Zn incorporated on the Y sublattice (Zn_Y) in C-type Y2O3 (charge +1, spin 1, on the Y site with 6 O at a mean 2.28 Å, about C2 symmetry, nucleus: O with 4 Y at 2.24 to 2.38 Å, 2.8 Å from the atom with the most spin, mean of 2 alike) was studied in r2SCAN on HSE06 geometries (remark: a lower, rearranged state exists), where its Voronoi atomic spin population ρ equals 0.101 electrons.
Within rev-vdW-DF2 with spin-orbit coupling, a parallel bilayer of boron phosphide in Ab Bc stacking (stacking listed bottom to top, anions in uppercase) (remark: not checked against measurements) is found to have an atom-averaged electrostatic potential of the upper layer minus that of the lower layer of 154.1 mV.
Within r2SCAN meta-GGA, a C–Ga defect pair (C_Al–Ga_Al) in α-Al2O3 (charge +3, C1 symmetry, local vibrational mode: the highest of 3) is found to have a fractional contribution of the defect's carbon atom to the kinetic energy of the mode of 0.75, a fractional contribution to the kinetic energy of the mode from one oxygen atom located 1.29 Å from the defect carbon of 0.15, a fractional contribution to the kinetic energy of the mode from one oxygen atom located 1.30 Å from the defect carbon of 0.07 and an inclination to the c axis of the motion of the carbon atom in the defect of 89 degrees.
the reaction AlH(CH3)2* → AlH(CH3)* + CH3* on the Al/Ir termination of IrAl(110) precovered by CH2CHCH2 at 2.9 per nm² (simulation cell of 1.02 nm² in the surface plane) was studied in r2SCAN+rVV10//rev-vdW-DF2 (remark: the same calculation in rev-vdW-DF2 missed its lab check on clean surfaces' barriers; a bond is so stretched that an adsorbate may be little more than its pieces; the barrier may be far too high, as the path may not begin at the reactant's lowest pose), where its reverse Ea relative to isolated adsorbed products equals 1.57 eV.